a-SiO2 with an OH site density of 4.1 sites/nm², methoxo(methyl)bis(methylcyclopentadienyl)hafnium adsorbed on a full inhibitor layer of bis(dimethylamino)dimethylsilane (bound by SiMe2(NMe2)2 + H* → SiC4H12N* + C2H7N; 2.1 per nm²), less one molecule per cell,, 1.45 nm² cell, gas at 10 Pa | transition-state theory on r2SCAN+rVV10 (remark: not checked against measurements; one patch of a glass that a learned potential made; the reference layer relaxed to a lower form; the slab has a lower form; with estimated vibrations) | log10(θ) at adsorption-desorption equilibrium for the intact molecule, 250 °C, reactions ignored -6.8